According to r2SCAN on HSE06 geometries, B on Si's site next to Be on Si's site in 4H-SiC in P63mc (4H polytype, charge 0, spin 1/2, on the hexagonal site of Si and the hexagonal site of Si, about C1 symmetry, nucleus: C with 1 Be at 1.81 Å and 3 Si at 1.86 Å, 3.07 Å from the atom with the most spin) (remark: the cell is far too small for this state; in a test radical the isotropic part was over 25% off the all-electron value) has an isotropic HFCC for ¹³C of 7.28 MHz and an anisotropic ¹³C HFC A_aniso (A∥ = A_iso + 2A_aniso) of 5.08 MHz.

According to hybrid DFT (HSE06), B on C's site next to O on C's site in C in Fd-3m (charge -2, spin 1/2, about C1 symmetry, nucleus: C with 4 C at 1.53 to 1.55 Å, 2.33 Å from the atom with the most spin, the higher in isotropic coupling's size of 2 such) has an isotropic HFCC for ¹³C of 47.2 MHz, an anisotropic ¹³C HFC A_aniso (A∥ = A_iso + 2A_aniso) of 3.80 MHz, a local spin population from Voronoi analysis of 0.036 electrons, a spin-up minus spin-down s occupation in the atom's PAW sphere of 0.007 electrons and a p-orbital spin population in the atom's PAW sphere of 0.018 electrons.